Computed values

| Formula | Space group | Case | Theory | Result |
|---|---|---|---|---|
| hexagonal CaAgBi | P6_3mc | - | r2SCAN+rVV10 | formation energy -0.7 eV/atom |
| orthorhombic LiCu2GaTi2O8 | Imm2 | - | r2SCAN+U | calculated band gap 1.9 eV |
| rhombohedral NaMgPdAgBiSb | R3m | - | r2SCAN+rVV10 | least plasma energy over polarisations 4.75 eV; ratio of the second-greatest to the greatest of the three principal plasma energies 1; share of sunlight that a flat surface absorbs 41 %; transmittance of daylight through a film 10 nm thick 78 %; plasmonic quality −ε1/ε2 at 633 nm 1.01; reflectance at 633 nm 53 % |
| tetragonal BeCl2 | P4_2/nmc | temperature: 300 | r2SCAN+rVV10 | lattice thermal conductivity along c at 300 K by the Boltzmann equation in r2SCAN 1.10 W/(m K) |
| monoclinic Tl2NiTiO6(012) surface | P2_1/c | - | r2SCAN | surface energy 1.1 J/m2 |
| orthorhombic Al3Ge10P3(010) surface | Pmm2 | - | r2SCAN+rVV10 | ionization potential 4.6 eV |
| orthorhombic ordered Cs0.5Rb0.5IrTaO6 | Imm2 | temperature: 300 | Boltzmann equation in PET-OMat, on a structure that the potential relaxed and DFT didn't | mean width of the phonons, as a share of their frequency, at 300 K by the Boltzmann equation in a learned potential 5.87 %; share of the lattice thermal conductivity that is tunnelling between modes at 300 K by the Boltzmann equation in a learned potential 36.55 %; share of the heat-carrying phonons' scattering that is by four-phonon collisions at 300 K by the Boltzmann equation in a learned potential 15.6 %; free path beyond which half of the heat is carried at 300 K by the Boltzmann equation in a learned potential 2.4 nm |
| triclinic Bi7Pt10O24 | P1 | - | r2SCAN | formation energy -0.9 eV/atom |
| tetragonal ordered CdTe0.5S0.5 | P-4m2 | - | r2SCAN | calculated band gap 0.9 eV |
| monoclinic Cu2NiMnO4 | C2/c | - | r2SCAN | magnetic moment 0.0 μB/atom |
| monoclinic Ga15P5Se11 | Cm | - | r2SCAN | electronic permittivity by r2SCAN 7.95 |
| CrSiS3 | P-31m | - | HSE06 | calculated band gap 2.3 eV |
| hexagonal ScHfCAs | P6_3mc | - | r2SCAN+rVV10 | shear modulus 81 GPa; Young's modulus 207 GPa |
| monoclinic RbSn2B7N7(PF6)F4 | Pc | - | HSE06 | magnetic moment 0.0 μB/atom |
| orthorhombic Ti3V5Al | Imm2 | - | PBEsol | shear modulus 41 GPa; Young's modulus 112 GPa |
| tetragonal DyPdCuSi2 | I-4m2 | - | r2SCAN | formation energy -0.8 eV/atom |
| orthorhombic GeNS | Pbcn | - | HSE06 | calculated least direct gap 3.41 eV |
| rhombohedral LiLa2Mg3(0001) surface | R-3m | - | r2SCAN | work function 2.5 eV |
| triclinic TmY7Ac8O24 | P-1 | - | r2SCAN | static dielectric constant 31 |
| ScNb3O6 | R-3c | - | r2SCANh, of the electrons alone, at long wavelengths | birefringence 1.149; refractive index 2.977 |
| hexagonal YNiBi | P6_3mc | - | r2SCAN | shear modulus 53 GPa; Young's modulus 132 GPa |
| orthorhombic Li2CuPO4 | Pmn2_1 | - | r2SCAN+U | density 3.55 g/cm³; energy above competing phases 16 meV/atom |
| monoclinic Cs3AsTe3(110) surface | P2_1/c | - | r2SCAN+rVV10 | ionization potential 3.9 eV |
| monoclinic Lu3O4F | C2/m | - | r2SCAN | volume 13 Å³/atom |